Computed values

Q: What does ωB97M-V//ωB97X-D3(BJ) give for the gas-phase formation of Pt(SiCl3)Cl(CO)2 and SiCl4 from PtCl2(CO)2 and Si2Cl6 by silylation?
A: The Eckart tunneling correction factor for the highest transition state at 100 °C is 1, the Eckart tunneling correction factor for the highest transition state at 200 °C is 1, the Eckart tunneling correction factor for the highest transition state at 300 °C is 1 and the Eckart tunneling correction factor for the highest transition state at 400 °C is 1.

Task: estimate the r²SCAN+rVV10 result for the reaction HCl(g) → HCl(surface, split or whole) on AlN(0001) with every outermost Al singly capped (NH2:NH3 = 3:1), after adsorptive uptake of 8.0 HCl nm⁻² (in-plane supercell area: 1.00 nm2) (remark: not checked against measurements; the polar slab has an unscreened field).
Answer: coverage-averaged reaction energy, 0 → this coverage -1.43 eV and avg. reaction energy, initial coverage 6.0 nm⁻², final coverage as stated -1.47 eV

Q: What does transition-state theory on rev-vdW-DF2//r²SCAN+rVV10 give for the reaction N-H* + Mn(EtCp)2 → N-Mn(EtCp)* + EtCpH (first ligand exchange) on β-Si3N4(0001) surface with 6.0 NH2/nm² and 6.0 NH/nm² (1.50 nm² simulation cell) (remark: r2SCAN+rVV10 missed its lab check on barriers; a higher saddle may lie on the way; a spin crossing wasn't calculated)?
A: The log10 of the rate constant in s⁻¹ from the adsorbed state at 100 °C is -15.2, the log10 of the rate constant in s⁻¹ from the adsorbed state at 200 °C is -9.1, the log10 of the rate constant in s⁻¹ from the adsorbed state at 300 °C is -5.1 and the log10 of the rate constant in s⁻¹ from the adsorbed state at 400 °C is -2.3.

Task: estimate the ωB97M-V//r²SCAN+rVV10 result for the ligand transfer F* + AlCl2(CH3) → Cl* + AlFCl(CH3), which hands Cl to a top Sn atom (originally bonded to 5 O and 1 F) on fluorinated (110) surface of rutile SnO2 bearing 9.3 F atoms per nm² (in-plane supercell area: 1.29 nm2) (remark: not checked against measurements; sensitive to the slab's thickness).
Answer: energy of reaction from isolated reactants to desorbed products, with the surface in its most stable structure found -0.53 eV